DFT results

[r2SCAN+rVV10] isolated Mo adatom on a freestanding 2H-phase MoS2 monolayer biaxially stretched by 2% (remark: the same atoms are lower as another defect; not checked against measurements): binding energy of the free neutral atom to the sheet (positive if bound) = 1.43 eV
[hybrid DFT (HSE06)] Sc adsorbed on free-standing single-layer h-BN (remark: not checked against measurements): binding energy of the free neutral atom to the sheet (positive if bound) = 0.03 eV
[hybrid DFT (HSE06)] substrate-free 1L 2H-MoTe2 containing an intralayer Cr interstitial (remark: not checked against measurements): binding energy of the free neutral atom to the sheet (positive if bound) = 1.06 eV
[hybrid DFT (HSE06)] substrate-free 1L 2H-WSe2 containing an intralayer Fe interstitial (remark: the same atoms are lower as another defect; not checked against measurements): binding energy of the free neutral atom to the sheet (positive if bound) = -0.60 eV
[r2SCAN+rVV10] extra Mo atom on the S side of free-standing Janus monolayer MoSSe in the 2H phase (remark: the same atoms are lower as another defect; not checked against measurements): binding energy of the free neutral atom to the sheet (positive if bound) = 1.41 eV
[rev-vdW-DF2] freestanding 1T-HfS2 monolayer with one N adatom (remark: the same atoms are lower as another defect; not checked against measurements): binding energy of the free neutral atom to the sheet (positive if bound) = 2.14 eV
[r2SCAN+rVV10] Ni adatom on free-standing monolayer GaSe (remark: the same atoms are lower as another defect; not checked against measurements): binding energy of the free neutral atom to the sheet (positive if bound) = 2.38 eV
[hybrid DFT (HSE06)] interstitial vanadium inside the layer in free-standing monolayer 2H-WS2 (remark: the same atoms are lower as another defect; not checked against measurements): binding energy of the free neutral atom to the sheet (positive if bound) = -0.99 eV
[hybrid DFT (HSE06)] interstitial vanadium inside the layer in free-standing monolayer 2H-MoSe2 (remark: not checked against measurements): binding energy of the free neutral atom to the sheet (positive if bound) = 1.22 eV
[rev-vdW-DF2] interstitial Co inside the layer in free-standing monolayer 1T-PtSe2 (remark: depends on the cell's size; not checked against measurements): binding energy of the free neutral atom to the sheet (positive if bound) = 2.97 eV
[rev-vdW-DF2] Pd-adatom defect on free-standing monolayer PdSe2 in the pentagonal phase (remark: not checked against measurements): binding energy of the free neutral atom to the sheet (positive if bound) = 2.65 eV
[hybrid DFT (HSE06)] freestanding 1T-SnS2 monolayer with one Au adatom (remark: not checked against measurements): binding energy of the free neutral atom to the sheet (positive if bound) = 1.26 eV